We ran r2SCAN on spinel Cr2CuSe4 and found that its D_calc is 5.75 g/cm3, its decomposition energy (negative if stable) is -39 meV atom⁻¹, its E_coh per atom is 3.71 eV/atom and its density of states at the Fermi level is 0.34 per eV per atom. Measurements on it find a density of 5.818 g/cm³ (spinel, ceramic, X-ray density).